First-principles data

An In atom (with a share of the trapped electrons; neighbours O at 2.08, 2.20, 2.25 and 2.32 Å; nearest metal In at 2.74 Å; 4.47 Å from the defect) at interstitial H (charge -1; as a hydroxyl; nearest metals Zn at 2.5 Å, In at 2.7 Å, In at 2.7 Å, Zn at 3.1 Å and In at 3.3 Å) in underdense amorphous InGaZnO4 of density 5.24 g/cm³ was studied in r2SCAN (remark: not checked against measurements; a learned potential made the glass; it may ionize in a larger cell; metals trap two of the electrons, and in HSE06 such forms are almost never as stable as charge +1; includes a lasting rearrangement of the glass; without the cell's charged background, about 0.2 eV higher per unit of positive charge; with the core hole its sign may differ), where its In 1s binding energy shift without final-state effects, relative to the In average in the defect-free film equals -0.18 eV and its initial-state In 1s core-level shift (CLS) from the same atom's binding energy in the pristine structure equals 0.16 eV.